* In-Ga-O in the amorphous phase (In:Ga at. ratio 2:1), O atom (bonded to 3 Ga; 3.50 Å from the defect) at interstitial H (charge +1; as a hydroxyl; nearest metals In at 2.4 Å, In at 2.4 Å, In at 3.0 Å, Ga at 3.1 Å and Ga at 3.1 Å): r2SCAN (remark: such values missed their lab check; a learned potential made the glass) quadrupole coupling C_Q of ¹⁷O 7.02 MHz, field-gradient asymmetry η 0.39
* grain boundary diffusion of C along the Σ5 (210)[001] symmetric tilt grain boundary in fcc Cu: PBEsol (remark: the same calculation in r2SCAN missed its lab check) segregation energy from its most stable site in bulk Cu (negative if bound) -0.86 eV
* diamond-cubic germanium, complex of substitutional C and substitutional N, μ_tot(q = -2) = 1 μB, μ_tot(q = -3) = 0 μB: HSE06 (remark: it has rearranged away from the named sites; one charge is never the lowest (negative U); depends on the cell's size) mass-weighted displacement ΔQ between the charge states (-2/-3) 2.76 amu^½ Å, largest displacement of an atom between the charge states (-2/-3) 0.13 Å
* IrCl(CO)3 adsorbed on Ir(111) precovered with 5.8 CH3 per nm², 1.03 nm² cell: rev-vdW-DF2 (remark: an adsorbed state may be short-lived) shortest bond from adsorbate Ir to surface Ir 2.71 Å, shortest bond from adsorbate C to surface Ir 1.98 Å, shortest bond from adsorbate Cl to surface Ir 2.37 Å, longest Ir-C bond length within the adsorbate 2.06 Å, longest C-O bond length within the adsorbate 1.19 Å, Ir-Cl bond length within the adsorbate 2.59 Å
* tetragonal germanium dioxide, substitutional vanadium on the Ge site, most favourable atomic arrangement for each defect charge: DD-r2SCAN (remark: the supercell may bias an open shell's anisotropy; not checked against measurements) lowest principal value of the elastic dipole (positive if it expands the crystal) (charge -1, Fermi level at the valence band top) 4.6 eV, middle principal value of the elastic dipole (positive if it expands the crystal) (charge -1, Fermi level at the valence band top) 9.8 eV, highest principal value of the elastic dipole (positive if it expands the crystal) (charge -1, Fermi level at the valence band top) 11.4 eV
* H interstitial in 3:1:2 (In:W:Zn) amorphous In-W-Zn oxide, realization no. 1 of the 155-atom cell: r2SCAN (remark: a learned potential made the glass; not checked against measurements; the RPA puts such levels lower in energy) transition level below conduction band (+1/-1, between each charge's most stable site, counting only the hydride at -1) -0.51 eV, transition level below conduction band (+1/-1, between each charge's most stable site) -0.22 eV
* baddeleyite (zirconia), complex of substitutional F on the O site and substitutional Hf on the Zr site, +1 charge state, on the oxygen site with 3 zirconium neighbors between 2.05 and 2.16 Å: r2SCAN Bader charge of O (one atom 4.5 Å from the defect's centre) -1.35 e, Bader charge of O (one atom 5.2 Å from the defect's centre) -1.35 e, Bader charge of Zr (one atom 5.3 Å from the defect's centre) 2.67 e
* Ga-Zn-O in the amorphous phase (Ga:Zn at. ratio 5:1), O atom (bonded to 2 Ga and 1 Zn at 1.78 to 2.11 Å), quenched structure 4, no defects: LAK on r2SCAN geometries (remark: such values missed their lab check; a learned potential made the glass) quadrupole coupling C_Q of ¹⁷O -4.42 MHz
* V_Si(H)_4 defect near the interface of a SiO₂ overlayer on Si(001), model 2, Si side of interface 1, d = 2.7 Å: HISS (remark: one site in one model; includes a wider rearrangement of the stack; not checked against measurements) passivation reaction energy (negative if exothermic) exchanging atoms with H2 molecules (Fermi level at mid-gap of Si) -2.27 eV
* polar orthorhombic hafnium oxide (space group Pca2₁, No. 29), complex of substitutional Mg on the Hf site and substitutional Si on the Hf site, charge -3, spin 1/2, about C1 symmetry, nucleus: O with 1 Si at 1.67 Å, 1 Mg at 2.11 Å and 1 Hf at 2.14 Å, 1.67 Å from the atom with the most spin: HSE06 (remark: the electron may be partly the host's own; the sign means little, as η is near 1) quadrupole coupling eQVzz/h of ¹⁷O 2.92 MHz, field-gradient asymmetry η 0.99
* atomic nitrogen adsorbed on the silicon-terminated (101̄2) surface of NbSi₂, weakest-bound N at 4.9 atoms/nm² (5/cell), most stable site, others still adsorbed: rev-vdW-DF2 vibrational frequency of N in the fixed host (lowest of three modes) 435 cm⁻¹, vibrational frequency of N in the fixed host (middle of three modes) 546 cm⁻¹, vibrational frequency of N in the fixed host (highest of three modes) 759 cm⁻¹
* WC (tungsten carbide) (space group P6̄m2, No. 187), nitrogen trapped by the tungsten vacancy, N with 5 W and 1 C neighbors, host C shifted to off-lattice positions: r2SCAN vibrational energy ħω of N in the fixed host (lowest of three modes) 67 meV, vibrational energy ħω of N in the fixed host (middle of three modes) 69 meV, vibrational energy ħω of N in the fixed host (highest of three modes) 71 meV
* third intermediate in the aqueous cleavage of the Si-O bond of SiF3-OSn(OH)3 (a cluster model of a silicate of Sn) by F⁻, 3 further explicit waters, etchant at 1 mol/L, associative path; at this point: adduct: ωB97M-V/SMD//B3LYP-D4 Si-O Wiberg bond order (bond to the leaving group) 0.48, intrinsic atomic orbital charge on the central Si 1.99 e, intrinsic atomic orbital charge on the leaving O -0.85 e
* reaction MoH2Cp2* + H* → MoHCp2* + H2* on Mo/Si-terminated tetragonal MoSi2(110): optB88-vdW//rev-vdW-DF2 (remark: this method puts whole depositions too far uphill) reaction energy (each species adsorbed separately) 0.22 eV
* gaseous TeMe(NCO), name: (isocyanato)(methyl)tellurium: binary-encounter-Bethe (BEB) theory on G0W0 levels//ωB97X-D3(BJ) (remark: not checked against measurements) electron-impact ionization rate coefficient (Maxwellian electrons, kT = 2 eV) 6.2e-16 m³/s, electron-impact ionization rate coefficient (Maxwellian electrons, kT = 3 eV) 3.9e-15 m³/s, electron-impact ionization rate coefficient (Maxwellian electrons, kT = 5 eV) 2.1e-14 m³/s, electron-impact ionization rate coefficient (Maxwellian electrons, kT = 10 eV) 9.7e-14 m³/s
* Ga-Zn-O in the amorphous phase (Ga:Zn at. ratio 1:1), O atom (neighbours Ga at 1.81 Å (which has 4 O), Ga at 1.93 Å (5 O), Zn at 1.94 Å (4 O)), defect-free, melt-quenched sample 2, broadened by 1 eV, energy scale aligned to the experimental peak of ZnO: LAK with a full core hole on r2SCAN geometries (remark: such values missed their lab check; a learned potential made the glass) onset of the O K-edge absorption (where the cross-section reaches 0.25 Mb) 532.25 eV, centroid of the O K-edge absorption (over 528 to 548 eV) 538.76 eV, peak energy of the O K-edge absorption (1st of 2 peaks) 534.5 eV, peak energy of the O K-edge absorption (2nd of 2 peaks) 537.4 eV
* (100) surface of Si₀.₅Ge₀.₅ with each dimer capped by OH at silicon and H at germanium, the groups alternating sides along the row, surface Si atom (bonded to Si and 2 Ge, and to O of the adsorbate; 1.5 Å below the adsorbate-free surface's top heavy atom) beside reacted AlMe2(OiPr) (turned into C5H14AlO2 (with OH from the slab, on Si)), areal coverage of 0.82 per square nanometer: r2SCAN+rVV10 (remark: one random arrangement of the alloy; other products may be lower) bond length Si-Si 2.39 Å, shortest bond length Si-Ge 2.40 Å, longest bond length Si-Ge 2.46 Å, bond length Si-O (to the adsorbate) 1.73 Å
* Ge-Si bond oxidation by H₂O₂ + HCl in water (SiGe, cluster model GeH(OH)₂-SiH₃), +3 explicit H2O, [preassociated etchant] = 1 M, stepwise oxidation: PBE0-D3(BJ)/SMD//B3LYP-D4 (remark: this method missed its lab check) Gibbs energy of the product complex relative to the separated reactants (25 °C) -439.7 kJ/mol
* near-interface O_i at the GaN(11̄00)/SiO₂ interface, 5.4 Å into the GaN from interface 1, bonded to 4 Ga at charge +2, bonded to 1 Ga + 1 N at charge 0: TASK (remark: one site in one model; includes a wider rearrangement of the stack; the defect moves or rebonds away from this site; the same calculation in HSE06 missed its lab check) transition level above valence band of GaN (+2/+1) 0.90 eV, transition level above valence band of GaN (+1/0) 0.97 eV
* amorphous mixed oxide of indium, gallium and zinc in the atomic proportions 4:1:1, Zn atom (bonded to 5 O; to 4 O without the defect; 3.02 Å from the defect) at an O vacancy holding two H (charge +2; as one H on metal and a hydroxyl; the missing O was bonded to 3 In and 1 Zn; nearest metals In at 2.1 Å, In at 2.3 Å, Zn at 2.3 Å, In at 2.6 Å and Ga at 3.3 Å): LAK on r2SCAN geometries (remark: such values missed their lab check; a learned potential made the glass) quadrupole coupling C_Q of ⁶⁷Zn 14.4 MHz
* one Cd atom on free-standing monolayer 1T-HfS2 with two S vacancies, one in each face and as close as they can be: r2SCAN+rVV10 (remark: this method missed its lab check) binding energy (at its deepest site, against the free atom, positive if bound) 1.19 eV, energy relative to the free atom (at the transition state for passing through) 0.76 eV, energy relative to bulk Cd (at its deepest site) 0.14 eV, energy relative to bulk Cd (at the transition state for passing through) 2.08 eV, energy relative to an adatom on the pristine sheet (at its deepest site) -0.95 eV, energy relative to an adatom on the pristine sheet (at the transition state for passing through) 1.00 eV
* 4H-SiC(0001), with one OH on each top Si atom, band of the torsion of CH3 bonded to Si (mixed with the skeletal bend at Si bonded to three C and O; 2 modes per cell) at the reacting site after the step O-H* + SiMe3(NMe2) → O-SiMe3* + HNMe2, 1.0 nm² cell: rev-vdW-DF2 (remark: not checked against measurements; an idealized termination; the product may have lower forms; less sure, as it couples to atoms that were held) infrared intensity (per cell, field normal to the surface) 1.4 km/mol
* Co (cobalt) (space group P6₃/mmc, No. 194), free-standing (0001) nanofilm (thickness 0.79 nm), 4 atomic planes, ordered array of 9.6 H adatoms per nm² on the upper surface, at 300 K, current flow in the [112̄0] direction: RPBE on rescaled PBEsol geometries (remark: not checked against measurements; for the clean film: a lower magnetic state may have been missed) ratio to the clean film's ballistic conductance (along the same crystal direction) 0.855
* aqueous-phase rupture of the Si–O linkage by HF in aluminum silicate modeled as the cluster SiF₃-OAl(OH)₂(H₂O), 3 extra explicit H2O, [etchant] = 1 M, associative pathway: ωB97M-V/SMD//B3LYP-D4 (remark: this method missed its lab check; in ωB97M-V/SMD it lies below a neighboring minimum, so is no barrier from that side; includes the metal's uptake of water; the metal may hold too few waters; forms with a further bridge, which can be much lower, were left out) Gibbs energy of the fourth transition state relative to the separated reactants (H transfer, 25 °C) -27.6 kJ/mol